indiffusion of atomic hydrogen at the nickel/silicon-terminated NiSi(010) surface, b < a < c setting, least strongly bound atom of a 10.4 nm⁻² H adlayer (6/cell), the rest staying adsorbed, lowest-energy site ≤ 2.15 Å deep → lowest-energy site 2.15–4.3 Å deep; BEEF-vdW on rescaled rev-vdW-DF2 geometries (remark: not checked against measurements; not the effective barrier, as the route passes a lower minimum that would trap the atom); energy of the saddle point relative to the starting site (without zero-point energy): 0.29 eV